Computed values

r²SCAN run on Rh₃Co₂Al₅ (space group C2/m, monoclinic), (100) face, 18.0-Å-thick slab (remark: doubtful: it includes the strain energy of another functional's geometry) finished: surface energy σ = 2.41 J/m²
GGA-PBE run on HfZr (space group P6̄m2, hexagonal), (112̄0) face, 6.4-Å-thick slab finished: surface energy σ = 1.76 J/m²